Calculated properties

## LaRhC$_{2}$ (space group P4$_{1}$, tetragonal)
r2SCAN results
density: 7.27 g/cm³
energy above competing phases: -56 meV/atom
cohesive energy: 6.60 eV/atom
states at Fermi level: 0.06 per eV per atom

## SrFe2O4 (space group Pmna)
r2SCAN+U results
density: 4.40 g/cm³
energy above competing phases: 95 meV/atom

## Ti$_{2}$O$_{3}$ (space group Immm, orthorhombic)
r2SCAN results
density: 4.54 g/cm³
cohesive energy: 6.74 eV/atom
states at Fermi level: 0.495 per eV per atom
experiment: Ti2O3 (R-3c): cohesive energy = 6.641 eV per atom (heats of formation); Ti2O3 (corundum, R-3c): density = 4.486 g/cm³ (calculated density)

## La2NiOsO6 (space group P21/c)
r2SCAN results
density: 8.36 g/cm³
cohesive energy: 6.22 eV/atom

## SbAsO$_{4}$ (space group C2/c, monoclinic)
r2SCAN+D4 results
density: 5.84 g/cm³

## La(OH)$_{3}$·H$_{2}$O (space group Cm, monoclinic)
r2SCAN+rVV10 results
density: 3.61 g/cm³
energy above competing phases: 31 meV/atom
cohesive energy: 4.51 eV/atom

## CrIr$_{3}$ (space group Pm-3m, cubic), no spin
PBE results
density: 18.90 g/cm³
cohesive energy: 6.71 eV/atom
states at Fermi level: 1.12 per eV per atom

## Ni(OH)3 (space group R3c)
r2SCAN+U+rVV10 results
density: 3.79 g/cm³
energy above competing phases: 45 meV/atom
states at Fermi level: 0.08 per eV per atom

## MoIrPtAl$_{7}$ (space group I4mm, tetragonal)
r2SCAN results
density: 6.89 g/cm³
energy above competing phases: 91 meV/atom
cohesive energy: 4.97 eV/atom
states at Fermi level: 0.33 per eV per atom

## monoclinic ReCoLa2O6 (space group P21/c)
r2SCAN results
density: 8.10 g/cm³
energy above competing phases: 83 meV/atom
cohesive energy: 6.33 eV/atom

## Gd$_{2}$O (space group R-3m, rhombohedral)
r2SCAN results
density: 8.45 g/cm³
cohesive energy: 5.59 eV/atom

## BiCdO$_{2}$Br (space group P2$_{1}$/m, monoclinic)
r2SCAN results
density: 7.10 g/cm³
energy above competing phases: -31 meV/atom
cohesive energy: 3.35 eV/atom

## Ba$_{4}$ZnRuO$_{8}$ (space group C2/m, monoclinic)
r2SCAN results
density: 6.44 g/cm³
cohesive energy: 5.04 eV/atom
states at Fermi level: 0.38 per eV per atom

## BaCu2O2 (space group I-42d)
r2SCAN results
density: 5.00 g/cm³
energy above competing phases: 45 meV/atom
cohesive energy: 4.55 eV/atom

## Li$_{2}$VF$_{4}$ (space group Cmmm, orthorhombic)
r2SCAN+U results
density: 3.14 g/cm³
energy above competing phases: 100 meV/atom

## K$_{2}$OsNbO$_{6}$ (space group P4/mmm, tetragonal)
r2SCAN results
density: 6.20 g/cm³
cohesive energy: 5.46 eV/atom